We ran PBEsol on the Pd-Au compound PdAu$_3$ (space group I4/mmm, No. 139) (remark: doubtful) and found that its Fermi velocity averaged over the Fermi surface is 9.626 10⁵ m/s.

When ordered Sr$_{0.5}$Ca$_{0.5}$Cl$_2$ (space group P4/mmm, No. 123) (1 + 1 superlattice) is calculated with CAM-B3LYP, the computed E$_{gap}$ is 9.31 eV.